First-principles data

WC run on Ga₂ZnLu in No. 123 finished: near-Fermi-level density of states (DOS, window half-width ≈ 0.2 eV) = 0.265 states/eV per atom, Fermi-surface average of v_F = 9.294 10⁵ m/s